r2SCAN+U run on La2NiRhO6 in No. 14 finished: average atomic basin volume of lanthanum from Bader analysis = 17.4 Å^3, average atomic basin volume of nickel from Bader analysis = 8.3 Å^3, average atomic basin volume of rhodium from Bader analysis = 10.6 Å^3, average atomic basin volume of oxygen from Bader analysis = 11.5 Å^3
r2SCAN+U run on Sr7CaCo2Fe6O24 in Amm2 finished: average atomic basin volume of strontium from Bader analysis = 14.9 Å^3, average atomic basin volume of calcium from Bader analysis = 11.9 Å^3, average atomic basin volume of cobalt from Bader analysis = 6.8 Å^3, average atomic basin volume of iron from Bader analysis = 6.6 Å^3, average atomic basin volume of oxygen from Bader analysis = 11.7 Å^3